DFT results

PBEsol predicts that the band of the antisymmetric deformation of GeH3 bonded to Si (2 modes per cell) at the reacting site after the step GeH4(g) → GeH3* + H* (at two neighbouring top atoms (bare Si and bare Si)) on otherwise H-terminated Si(111) (cell area 1.2 nm²) (remark: not checked against measurements; the product may have lower forms) has an out-of-plane IR intensity per cell of 0.1 km/mol.